Simulation summary

When a free-standing (-111) slab of monoclinic (P21/c) HfO2 with 6 cation layers (bare, doped with 1 Nb for Hf and 1 N for O per 44 Å² cell, dopants in the second cation layer) is calculated with LDA on r2SCAN+rVV10 geometries (remark: not checked against measurements), the solution energy (taking up monoclinic NbON and giving off monoclinic HfO2) is 0.413 eV per Nb and the change on doping in the vacuum-level step (face near the dopants minus far face) is 0.14 eV.